First-principles data

Cu3Au-type NiPt3, -3.6% biaxial strain in the (110) plane
functional: GGA-PBE
DOS near E_F (about ±0.4 eV): 1.390 states/eV per atom
maximum site-projected spin moment: 0.846 Bohr magnetons

P4 Si3 (I-43d)
functional: GGA-PBE
remark: doubtful
DOS near E_F (about ±0.4 eV): 0.260 states/eV per atom

Ta4WVC6 (P3m1)
functional: r²SCAN
DOS near E_F (about ±0.4 eV): 0.360 states/eV per atom

Ca1 O8 Zr4 (R-3m)
functional: GGA-PBE
DOS near E_F (about ±0.4 eV): 0.321 states/eV per atom

Hf2 N8 Ti3 Zr3 (P2/m), -4.5% biaxial strain in the (001) plane, other dimensions held
functional: vdW-DF-cx
DOS near E_F (about ±0.4 eV): 0.308 states/eV per atom
E(ε) − E(0): 115.0 meV/atom
direction-averaged in-plane stress σ_ip (positive for tension): -42.71 GPa

Hf2TiVO8 (C2/m), -1.6% biaxial strain in the (001) plane
functional: GGA-PBE
remark: doubtful
DOS near E_F (about ±0.4 eV): 0.256 states/eV per atom
spin polarisation of the electronic states near the Fermi level: 98.50 %

Mo1 Nb1 S8 W2 (Pmm2)
functional: r²SCAN
DOS near E_F (about ±0.4 eV): 0.222 states/eV per atom

S1 Sn3 Te7 W1 (Pm)
functional: rev-vdW-DF2
DOS near E_F (about ±0.4 eV): 0.565 states/eV per atom

C1 Mo3 N3 Ti1 (P3m1), -1.5% biaxial strain in the (11-20) plane
functional: GGA-PBE
DOS near E_F (about ±0.4 eV): 0.447 states/eV per atom
E(ε) − E(0): 10.28 meV/atom
direction-averaged in-plane stress σ_ip (positive for tension): -10.77 GPa

C6 Nb1 Ta2 Ti3 (P3m1)
functional: SCAN
DOS near E_F (about ±0.4 eV): 0.271 states/eV per atom

B5 P6 Sb1 (Cm)
functional: GGA-PBE
DOS near E_F (about ±0.4 eV): 0.156 states/eV per atom

Se1 Te7 W4 (Pm)
functional: LDA+SOC
DOS near E_F (about ±0.4 eV): 0.303 states/eV per atom